Calculated properties

monoclinic zirconia, Sc(Zr)–La(Zr) pair, charge -1, spin 1/2, about C1 symmetry, nucleus: Zr with 7 O at 2.02 to 2.37 Å, 2.09 Å from the atom with the most spin | DFT-HSE06 (remark: this charge is never the stable one; the isotropic part is numerically unsure by about 3 MHz; the isotropic part lacks core polarization) | a_iso(⁹¹Zr) 14.7 MHz